Computed values

## pristine Rh(111), surface Rh atom (bonded to 9 Rh, and to C of the adsorbate; 0.1 Å above the adsorbate-free surface's top heavy atom; one of 5 alike) beside intact adsorbed dicobalt hexacarbonyl tert-butylacetylene, surface coverage 1.01 nm⁻²
PBEsol ΔSCF on r²SCAN+rVV10 geometries results
remark: its lab check passed, but had no case like this; partly dissociated, with a bond stretched by over 18%; at best metastable, as a reacted form is lower
Rh 3d5/2 core-level binding energy relative to E_F (calibrated against one experimental peak): 307.20 eV
XPS chemical shift of Rh 3d5/2 from the substrate component: -0.02 eV